crystal, space group, theory, computed band-gap energy [eV]
rhombohedral BaPd6Ga12, R-3m, r2SCAN meta-GGA, 0.00